## Ta-Ag compound Ta3Ag2, (110)-oriented slab, ca. 7 Å thick
DFT-HSE06 results
E_vac − EF: 4.58 eV

## Rb2NaRhF6 (Fm-3m), (110) surface, 12.0 Å film
N12 results
remark: doubtful: it includes the strain energy of another functional's geometry
surface energy: 0.40 J m⁻²

## titanium(II) selenide (Cmme)
r2SCAN+D3(BJ) results
volumetric mass density: 5.827 g/cm³
mean nearest-neighbour distance: 2.587 Å
mean nearest-neighbour (NN) distance of selenium for a coordination number of 5: 2.602 Å

## Lu4Hf3O12 (P-1), (010) surface, 12.1 Å film
DFT-r2SCAN results
surface energy: 1.47 J m⁻²

## Pd2P (palladium phosphide) (Cmc2_1), (010) surface plane, 8.3 Å thick film
DFT-r2SCAN results
calculated band gap Eg: 0.00 eV

## MgMnZn6 (Amm2), (010) surface, 8.3 Å film
DFT-HSE06 results
remark: doubtful: it includes the strain energy of another functional's geometry
surface energy: 0.94 J m⁻²

## Hf2TiN3 (hafnium titanium nitride) (P2_1/m), (100) surface plane, 10.8 Å thick film
PET-OMAD-S (machine-learned potential) results
surface energy: 2.79 J m⁻²

## CuCd2AlS4 (copper cadmium aluminum sulfide) (I-4)
DFT-PBEsol results
second-order elastic constant C33: 89.48 GPa
second-order elastic constant C44: 35.15 GPa
Γ-point frequency of the computational cell's topmost phonon branch: 431.9 cm⁻¹
Voigt-Reuss-Hill Poisson ratio ν_VRH: 0.350
longitudinal sound speed in the polycrystalline material: 4.959 km/s
aggregate shear-wave velocity VS: 2.383 km/s

## Hf9Ta2NbO3 (P-3m1)
SevenNet-l3i5 (machine-learned potential) results
K0: 174 GPa

## Mg3WN4 (magnesium tungsten nitride) (Pmn2_1), vanadium-for-W substitution, substituted fraction x = 1/4
LAK results
total spin magnetic moment of the cell: 1 μ_B
largest single-site spin moment (m_max): 0.228 μ_B

## niobium trisulphide-I (P-1), W-for-Nb substitution (W_{Nb}) (site 2 of 2), substituted fraction x = 1/8
MACE-MPA-0+D3(BJ) (machine-learned potential) results
remark: doubtful
ΔE_sub: 1.96 eV

## Ba-Mg-Ga compound Ba2Mg2Ga (C2/c), (001) surface plane, 11.2 Å thick film
r2SCAN+D3(BJ) results
remark: doubtful: it includes the strain energy of another functional's geometry
surface energy: 0.64 J m⁻²

## Sc3TiIr4 (P4/mmm), (110) surface, 8.7 Å film
DFT-HSE06 results
calculated band gap Eg: 0.00 eV

## Sc-Fe-Cu compound Sc2Fe3Cu (P6_3/mmc), (10-10) surface plane, 8.3 Å thick film
r2SCAN+rVV10 results
net spin moment: 1.07 μ_B/atom

## Na2ThF6 (P-31m), neutral Na interstitial, 27-atom cell
DFT-r2SCAN results
total spin magnetic moment of the cell: 0.926 μ_B
largest single-site spin moment (m_max): 0.234 μ_B

## Ta2AlO6 (tantalum aluminum oxide) (P4_2/mnm)
PET-OMat-S (machine-learned potential) results
volume: 11.0 Å³ per atom